Calculated properties

Calculations on diffusion of the pair of substitutional Al and a vacancy on Ti sites along the Σ3 (111)[1-10] symmetric tilt grain boundary in rock-salt TiN with DFT-PBEsol (remark: not checked against measurements) yield a defect segregation energy, E_seg, from the TiN bulk to the boundary (negative for attraction) of 0.01 eV.